wurtzite AlN in P63mc, Hf on Al's site, charge -1, spin 1, about Cs symmetry, nucleus: N with 4 Al at 1.84 to 1.91 Å, 3.53 Å from the atom with the most spin; HSE06 (remark: the ground state is unsure); principal ¹⁴N hyperfine value (smallest in size) 24.8 MHz; principal ¹⁴N hyperfine value (middle in size) 25.1 MHz; principal ¹⁴N hyperfine value (largest in size) 29.9 MHz; core-polarization part of the isotropic ¹⁴N hyperfine coupling -1.27 MHz
cubic BN, complex of B-site C and B-site Mg, charge +1, spin 1/2, about Cs symmetry, nucleus: N with 4 B at 1.56 to 1.57 Å, 2.33 Å from the atom with the most spin, mean of 2 alike; HSE06; principal ¹⁴N hyperfine value (smallest in size) 0.58 MHz; principal ¹⁴N hyperfine value (middle in size) 0.65 MHz; principal ¹⁴N hyperfine value (largest in size) 14.6 MHz; core-polarization part of the isotropic ¹⁴N hyperfine coupling -4.52 MHz